Calculated properties

1. anti-NiAs-type NbN, As_Nb, 1 in 24: rev-vdW-DF2 density of states within about 0.4 eV of the Fermi level 0.224 states/eV per atom
2. L21 GdAu2In, neutral V_Au, 32-atom cell, from the pure elements: PBEsol formation energy 0.96 eV
3. SrIrNiSb2, (100) slab, about 11 Å thick (on the ordered crystal's own axes), with Co for the outermost Ir: r2SCAN net magnetic moment 0.12 μB/atom
4. Ba5Ge2Bi (space group I4/mcm), neutral Ge vacancy, 32-atom cell: r2SCAN+SOC density of states within about 0.4 eV of the Fermi level 0.541 states/eV per atom
5. La3FeC3 (space group #63), (001) surface plane, 5.4 Å film: HSE06 calculated band gap 0.00 eV
6. AlSnS2 (space group #166), (11-20) surface plane, 8.6 Å film: HISS density of states within about 0.2 eV of the Fermi level 0.153 states/eV per atom
7. TiCo3Al2 (space group #65): PBEsol net magnetic moment 0.15 μB/atom
8. CaNi3Sb2 (space group #12), (100) surface plane, 7.1 Å film: TASK density of states within about 0.2 eV of the Fermi level 0.776 states/eV per atom
9. KSrBrI2 (space group Cmcm), neutral I vacancy, 30-atom cell: r2SCAN largest shift of a host atom 0.181 Å
10. MgY2Pt3Ge4 (space group #115), neutral V_Y, 30-atom cell, from the pure elements: r2SCAN formation energy 4.49 eV
11. Zr2TaNbN4 (space group #156), neutral V_Nb, 32-atom cell: PBEsol density of states within about 0.4 eV of the Fermi level 0.329 states/eV per atom
12. Pb4CdS5 (space group #71), (100) surface plane, 6.1 Å film: HISS work function 4.61 eV
13. Pd4Au5, (001) slab, about 12 Å thick ({100} on the underlying cubic axes), with Cu for the outermost Au: r2SCAN work function 4.85 eV
14. Sr8Bi4OF2 (space group #139), Ge_Bi (14-fold site), 1 in 8: r2SCAN+D3(BJ) (remark: doubtful: the moment doesn't fit the electron count, so bands are partly filled on this k-mesh) net spin moment of the cell 0.550 μB, largest spin moment on one atom 0.196 μB
15. CoNi4Si10 (space group #12): PBEsol density of states within about 0.4 eV of the Fermi level 0.233 states/eV per atom
16. NiC4N2H8O4 (space group #12), Cl_O, 1 in 8: rVV10 calculated gap between filled and empty levels 0.276 eV
17. Ni3Sn (space group #194), Ga_Sn, 1 in 6: r2SCAN+SOC density of states within about 0.4 eV of the Fermi level 0.852 states/eV per atom
18. IrSbTe (space group #198), (001) surface plane, 6.4 Å film: LDA ionization energy 4.92 eV
19. HfZr4Ag (space group #123), (110) surface plane, 4.4 Å film: r2SCAN mean distance to the nearest neighbour 2.899 Å, distance between the film's outermost nuclei 2.112 Å, shortest distance between two atoms 2.849 Å
20. TaNb2Mo5 (space group #139), (100) surface plane, 9.0 Å film: LDA work function 4.34 eV
21. Y6In2NO (space group #225), S_N, 14.3% S: HISS density of states within about 0.4 eV of the Fermi level 0.432 states/eV per atom
22. TiVN (space group #156): r2SCAN density of states within about 0.4 eV of the Fermi level 0.442 states/eV per atom
23. IrRh5Pt2Al8 (space group #69): MS-PBEl (remark: doubtful: it includes the strain energy of another functional's geometry) formation energy -1.12 eV/atom
24. PtMn (space group #123), Si_Pt, 1 in 16: HSE06 net spin moment of the cell 0.000 μB